formula, case, method, remark, result
the gas-phase reaction Hf(OEt)4 + NH3 → Hf(NH2)(OEt)3 + EtOH, -, r2SCAN-D4//PBE0-D3(BJ), not checked against measurements; the saddle lies below the separated products; the barrier from the reactants' complex may be much higher, "activation enthalpy at 298 K (one step, from separated reactants) 32.6 kJ/mol"
gas-phase reaction WF4 + SiH4 → WHF3 + SiH3F, -, CCSD(T)//PBE0-D3(BJ), not checked against measurements; the products need a change of spin; oxidative addition wasn't searched, "activation enthalpy at 298 K (one step, from separated reactants) 63.8 kJ/mol"
homogeneous gas reaction SiH₃N(CH₃)₂ + SiCl₂ → CH₃N(CH₃)SiH₂SiHCl₂ (bond insertion), -, ωB97M-V//ωB97X-D3(BJ), this method missed its lab check on activation energies, "activation enthalpy at 298 K (from separated reactants, singlet path) 38.0 kJ/mol"
the gas-phase reaction Ru(EtCp)Et(CO)2 + SiH4 → Ru(EtCp)H(CO)2 + SiH3Et, -, CCSD(T)//PBE0-D3(BJ), not checked against measurements; oxidative addition wasn't searched, "activation enthalpy at 298 K (one step, from separated reactants) 311.1 kJ/mol"
the gas-phase ligand exchange SiCl4 + Al(C2H5)3 → SiCl3CH2CH3 + Al(C2H5)2Cl, -, PBE0-D3(BJ)//ωB97X-D3(BJ), not checked against measurements, "activation enthalpy at 298 K (from separated reactants, singlet path) 62.5 kJ/mol"
gas-phase reaction TiCp(OMe)3 + H2O → TiCp(OH)(OMe)2 + MeOH, -, ωB97M-V//PBE0-D3(BJ), not checked against measurements; the barrier from the reactants' complex may be much higher, "activation enthalpy at 298 K (one step, from separated reactants) 26.3 kJ/mol; Gibbs energy of activation at 298 K and 1 bar (one step, from separated reactants) 79 kJ/mol; Gibbs energy of activation at 500 K and 1 bar (one step, from separated reactants) 113 kJ/mol; Gibbs energy of activation at 700 K and 1 bar (one step, from separated reactants) 146 kJ/mol"
gas-phase reaction Al(CH3CH(CH3)O)(CH3)2 + Si(OOH)(OSiH3)3 → Al(OOSi(OSiH3)3)(CH3CH(CH3)O)(CH3) + CH4, second reactant: a molecular model of a hydroperoxide; surface modeled: silica, PW6B95-D3(BJ)//ωB97X-D3(BJ), "not checked against measurements; another of the model's groups binds in the highest saddle, which may lie too low", "activation enthalpy at 298 K (from separated reactants, singlet path) -40.6 kJ/mol"
homogeneous gas reaction SiH₃Cl + H → SiH₃ + HCl (abstraction by H), -, r2SCAN-D4//ωB97X-D3(BJ), the same calculation in ωB97M-V missed its lab check on activation energies; a lower saddle may exist, "activation enthalpy at 298 K (from separated reactants, doublet path) 48.0 kJ/mol"
gas-phase silylation WH2Cp2 + SiH4 → WH(SiH3)Cp2 + H2, -, PW6B95-D3(BJ)//ωB97X-D3(BJ), not checked against measurements, "activation enthalpy at 298 K (from separated reactants, singlet path) 188.7 kJ/mol"
gas-phase reaction Ti(tBu)4 → TiH(tBu)3 + Me2C=CH2, -, ωB97M-V//PBE0-D3(BJ), not checked against measurements, activation enthalpy at 298 K (one step) 165.4 kJ/mol; Gibbs energy of activation at 298 K and 1 bar (one step) 162 kJ/mol; Gibbs energy of activation at 500 K and 1 bar (one step) 161 kJ/mol; Gibbs energy of activation at 700 K and 1 bar (one step) 162 kJ/mol
the gas-phase ligand exchange Mo(CH2CHCH2)Cp(CO)2 + Si2H6 → MoHCp(CO)2 + CH2CHCH2SiH2SiH3, -, PBE0-D3(BJ)//ωB97X-D3(BJ), not checked against measurements; the saddle lies below the separated products, "activation enthalpy at 298 K (from separated reactants, singlet path) 151.0 kJ/mol"
gas-phase reaction Sr(NEt2)2 → SrH(NEt2) + EtN=CHMe, -, r2SCAN-D4//PBE0-D3(BJ), not checked against measurements; the saddle lies below the separated products, activation enthalpy at 298 K (one step) 85.5 kJ/mol
the gas-phase ligand exchange NbH3Cp2 + Al(CH3)3 → NbH2(CH3)Cp2 + AlH(CH3)2, -, ωB97M-V//ωB97X-D3(BJ), not checked against measurements, "activation enthalpy at 298 K (from separated reactants, singlet path) 109.8 kJ/mol"
gas-phase reaction TaMe5 + H2S → TaMe4(SH) + CH4, -, r2SCAN-D4//PBE0-D3(BJ), not checked against measurements; the barrier from the reactants' complex may be much higher, "activation enthalpy at 298 K (one step, from separated reactants) 15.2 kJ/mol"
protonolysis reaction Al(CH₃)₂Cl(g) + HI(g) → Al(CH₃)₂I(g) + HCl(g), -, r2SCAN-D4//ωB97X-D3(BJ), the same calculation in ωB97M-V missed its lab check on activation energies; the saddle lies below the separated products, "activation enthalpy at 298 K (from separated reactants, singlet path) -20.7 kJ/mol"
the gas-phase reaction Ba(dmap)2 + H2O → Ba(OH)(dmap) + Hdmap, dmap: 1-dimethylamino-2-propoxo, PBE0-D3(BJ), not checked against measurements; the saddle lies below the separated products; the reactants first form a complex; the barrier from the reactants' complex may be much higher, "activation enthalpy at 298 K (one step, from separated reactants) -74.4 kJ/mol; activation entropy at 298 K and 1 bar (one step, from separated reactants) -147 J/(mol K)"
the gas-phase reaction SiMe(NMe2)3 + NH3 → Si(NH2)(NMe2)3 + CH4, -, CCSD(T)//PBE0-D3(BJ), not checked against measurements; the barrier from the reactants' complex may be much higher, "activation enthalpy at 298 K (one step, from separated reactants) 231.8 kJ/mol"
the gas-phase reaction Ni(EtCp)2 → NiH(EtCp) + cyclo[C(CHCH3)CHCHCHCH], -, r2SCAN+rVV10//ωB97M-V, "the same calculation in ωB97M-V missed its lab check on main-group barriers; the saddle lies below the separated products; a bond opens before this saddle, over an unknown barrier", activation enthalpy at 298 K (one step) 199.3 kJ/mol
the gas-phase reaction Ge(OEt)4 + NH3 → Ge(NH2)(OEt)3 + EtOH, -, ωB97M-V//PBE0-D3(BJ), not checked against measurements; the barrier from the reactants' complex may be much higher, "activation enthalpy at 298 K (one step, from separated reactants) 72.5 kJ/mol; Gibbs energy of activation at 298 K and 1 bar (one step, from separated reactants) 120 kJ/mol; Gibbs energy of activation at 500 K and 1 bar (one step, from separated reactants) 153 kJ/mol; Gibbs energy of activation at 700 K and 1 bar (one step, from separated reactants) 185 kJ/mol"
gas-phase reaction HF + cyclo[OSiH2OSiH2] → HOSiH2OSiH2F, second reactant: a molecular model of a siloxane ring of two Si; surface modeled: silica, CCSD(T)//ωB97X-D3(BJ), not checked against measurements, "activation enthalpy at 298 K (from separated reactants, singlet path) 33.9 kJ/mol"
the gas-phase insertion NbH3Cp2 + SiH2 → NbH2(SiH3)Cp2, -, r2SCAN-D4//ωB97X-D3(BJ), the same calculation in ωB97M-V missed its lab check on activation energies, "activation enthalpy at 298 K (from separated reactants, singlet path) -123.7 kJ/mol"
gas-phase reaction PCl3 + HF → PFCl2 + HCl, -, PBE0-D3(BJ), not checked against measurements; the barrier from the reactants' complex may be much higher, "activation enthalpy at 298 K (one step, from separated reactants) 135.7 kJ/mol; activation entropy at 298 K and 1 bar (one step, from separated reactants) -126 J/(mol K)"
gas-phase reaction MoO2Br2 + SiF(OSiH3)3 → MoO2BrF + SiBr(OSiH3)3, second reactant: a molecular model of a fluoride; surface modeled: silica, PBE0-D3(BJ)//ωB97X-D3(BJ), not checked against measurements, "activation enthalpy at 298 K (from separated reactants, singlet path) 105.3 kJ/mol"
gas-phase reaction HfCp2Cl2 + SiH3OSiOSiH3 → Hf(SiCl(OSiH3)2)Cp2Cl, "second reactant: a molecular model of a twofold Si, which is a silylene; surface modeled: silica", PBE0-D3(BJ)//ωB97X-D3(BJ), not checked against measurements, "activation enthalpy at 298 K (from separated reactants, singlet path) -30.1 kJ/mol"